| compound | space group | system | theory | remark | result |
|---|---|---|---|---|---|
| YHBrI | #160 | - | r2SCAN+D3(BJ) | - | formation energy -1.75 eV per atom |
| Al2NP | Cm | - | PBEsol | - | incompressibility 126 GPa |
| Ga8AsSb7 | #38 | neutral interstitial Ga, 32-atom cell, chemical potentials of the pure elements | r2SCAN+rVV10 | doubtful | E_form 2.10 eV |
| Hf2TaSe6 | C2/m | sheet, 1 layer | rev-vdW-DF2 | - | formation energy -1.10 eV per atom |
| Sc2Ti2Sn2O | I4/mmm | (100) surface, 6.2 Å film | r2SCAN | - | nearest-neighbor distance averaged over all atoms 2.372 Å; z_max − z_min of the slab's atomic positions 4.436 Å; shortest interatomic distance 2.010 Å |
| NaLi2WO3F3 | R3 | - | PBEsol | - | theoretical density 4.780 g/cm^3; nearest-neighbor distance averaged over all atoms 1.925 Å; lattice parameter a 5.204 Å; c-axis length 14.47 Å; mean interatomic distance between sodium and its 6 nearest neighbouring atoms 2.326 Å; mean interatomic distance between lithium and its 6 nearest neighbouring atoms 2.117 Å |
| Mo2CoNi | #139 | (100) surface plane, 7.4 Å thick | SCAN+rVV10 | - | workfunction 4.42 eV |
| Ba2HgSb2 | #36 | (100) surface plane, 4.9 Å thick | PBEsol | - | conduction band minimum below the vacuum level 1.63 eV |
| Zr4C2TeSe | P-6m2 | - | r2SCAN+SOC | doubtful: it includes the strain energy of another functional's geometry | formation energy -1.25 eV per atom |
| TmCo2Ge2 | I4/mmm | - | HSE06 | - | net magnetic moment μ 0.39 μB per atom |
| CaLaAgSe3 | #63 | neutral missing La atom, supercell of 36 atoms | r2SCAN | - | average outward breathing displacement of the defect's nearest neighbours 0.007 Å; maximum host-atom displacement 0.406 Å |
| CaCu5-type SrPt5 | - | Al atom occupying a Pt lattice site (6-fold site), sublattice concentration 1/30 | r2SCAN | - | density of states within about 0.4 eV of the Fermi energy 0.635 states/eV per atom |